Simulation summary

We ran hybrid DFT (HSE06) on Mn on Ga's site next to interstitial N in wurtzite GaN (P63mc) (charge +1, spin 2, about Cs symmetry, nucleus: Ga with 4 N at 1.94 to 1.96 Å, 3.17 Å from the atom with the most spin, mean of 2 alike) (remark: a state with opposed spins is lower; not HSE06's ground state) and found that its CQ(⁶⁹Ga) is 6.95 MHz, its η_EFG is 0.22, its ∫(ρ↑ − ρ↓) dV over the atom's Voronoi cell is 0.009 electrons, its s-projected spin magnetization within the atom's PAW sphere is 0.003 electrons, its p contribution to the site's PAW-sphere spin magnetisation is 0.006 electrons and its d contribution to the site's PAW-sphere spin magnetisation is 0.001 electrons. When a gold substitutional on gallium in β-gallium oxide (C2/m) (charge +1, spin 1/2, on the Ga site with 6 O at a mean 2.00 Å, about C1 symmetry, nucleus: Ga with 4 O at 1.83 to 1.85 Å, 3.42 Å from the atom with the most spin) is calculated with DD-PBE0 on HSE06 geometries, the CQ(⁶⁹Ga) is 12.2 MHz and the ∫(ρ↑ − ρ↓) dV over the atom's Voronoi cell is 0.002 electrons.